{"formula": "cubic BAs", "sg": "F-43m", "xc": "PBEsol", "lattice thermal conductivity at 300 K, averaged over x, y and z [W/(m K)]": 1206, "average lattice thermal conductivity of the isotopically pure crystal at 300 K [W/(m K)]": 1386, "measured": "thermal conductivity = 1000 W/(m K) (zincblende, single crystal, grown by CVT with NH4I)"}